Cs1 S2 Sc1 [P63/mmc], under 1.5 GPa
functional: HSE06 hybrid DFT
calculated band gap: 2.60 eV

As3 Be4 Na1 [R-3m]
functional: r2SCAN meta-GGA
atomic volume: 16.0 A^3/atom

SnHfSi2O8 [P2/m], on the lattice of SnGeSi2O8
functional: HSE06 hybrid DFT
calculated minimum direct band gap: 3.961 eV

Sr2Sc2O5 [C2/m]
functional: N12
wavenumber of the lowest-lying optical phonon at the Brillouin zone centre (negative if imaginary): 101.8 cm⁻¹

Ag2 Au2 La1 [Immm]
functional: r2SCAN meta-GGA
electronic DOS in a window of about ±0.4 eV centered on the Fermi energy: 0.399 states/eV per atom
highest zone-center phonon frequency of the computed cell: 188.4 cm⁻¹

Co2 In3 Ni1 [P4/mmm]
functional: r2SCAN meta-GGA
remark: doubtful; without LO-TO splitting
highest-frequency Γ mode without LO–TO splitting: 196 cm⁻¹

Al1 H1 Na1 Sb1 [P63mc]
functional: DFT (PBEsol)
C13: 12.49 GPa
C33: 33.89 GPa
C44: 14.04 GPa
Hill-averaged Poisson ratio: 0.233
polycrystalline longitudinal sound velocity: 4.055 km/s
v_t (polycrystal): 2.393 km/s

Br2 Cl1 I1 [C2/m]
functional: HSE06+D3
lattice constant a: 17.10 Å
b-axis length: 7.150 Å
c lattice constant: 5.070 Å
crystal density: 3.616 g/cc
mean nearest-neighbour distance: 2.503 Å
conventional unit cell angle β: 107.3 deg

Ag1 I4 Rb2 Tl1 [P2/m]
functional: DFT-LDA
m_e*: 0.34 m₀

N1 Ni3 Sn1 [Pm-3m], +3% (111) biaxial strain
functional: MACE-MPA-0 (machine-learned potential)
atomic volume: 12.2 A^3/atom

Br2 Ca3 I1 Sb1 [P4/mmm]
functional: r2SCAN meta-GGA
hole eff. mass (directional harmonic avg.): 0.351 m₀

As1 La3 P1 Se1 [C2/c]
functional: optB88-vdW
electronic DOS in a window of about ±0.4 eV centered on the Fermi energy: 0.372 states/eV per atom

Ag4 Br5 Na1 [I4/mmm], +0.8% (001) biaxial strain
functional: optB88-vdW
calculated band gap: 0.89 eV

La4Ti3O12 [R-3], +2.25% biaxial strain in the (0001) plane
functional: DFT (PBEsol)
strain energy: 12.64 meV per atom
average in-plane normal stress (+ tensile, − compressive): 7.310 GPa

Bi1 Na1 O6 Ti2 [P4mm]
functional: DFT (PBEsol)
remark: without LO-TO splitting
highest-frequency Γ mode without LO–TO splitting: 790 cm⁻¹

Cl1 F1 I1 Y1 [R3m]
functional: r2SCAN+D3(BJ)
calculated minimum direct band gap: 3.222 eV